Computed values

Q: What does optB88-vdW//PBE0-D3(BJ) give for the gas-phase reaction CH3CH(CH3)NCHCHO → CH3CHCH2 + NHCHCHO (remark: not checked against measurements)?
A: The reaction enthalpy at 298 K is 95.3 kJ/mol.

Q: What does r2SCAN-D4//ωB97X-D3(BJ) give for the gas-phase oxidative addition Ir(EtCp) + CH4 → IrH(EtCp)(CH3) (remark: the same calculation in ωB97M-V missed its lab check on transition metals' reaction enthalpies; strong spin-orbit coupling is left out)?
A: The reaction enthalpy at 298 K is -218.7 kJ/mol.